Relaxed structures from a DFT study of the aqueous cleavage of the P-O bond of PO(OH)2-OSi(OH)3 (a cluster model of phosphosilicate glass) by HF; 3 further explicit waters

They can include metastable forms and fragments. Learned potentials proposed many of the starting structures.

The reactants' complex (1 F, 12 H, 10 O, 1 P and 1 Si atoms, singlet), relaxed in B3LYP-D4 in a continuum of water:
25
pbc="F F F"
O 0.373 1.754 -0.136
P -1.008 1.134 0.215
O -2.024 1.751 -0.796
O -1.47 1.359 1.617
O -0.935 -0.407 -0.084
Si -0.019 -1.539 -0.893
O 0.116 -1.109 -2.449
O 1.445 -1.648 -0.217
O -0.771 -2.974 -0.706
F -0.875 -0.193 3.394
O -1.386 1.047 -3.249
O 2.3 1.385 1.46
O 1.553 -1.06 2.414
H -1.832 1.548 -1.766
H -1.136 0.452 2.666
H -0.402 -0.344 -2.797
H 1.517 -1.525 0.764
H -1.629 -3.119 -1.131
H -0.888 1.724 -3.738
H -2.136 0.813 -3.821
H 3.138 1.312 0.978
H 1.168 1.595 0.517
H 2.149 0.494 1.866
H 2.061 -1.583 3.053
H 0.691 -0.864 2.84
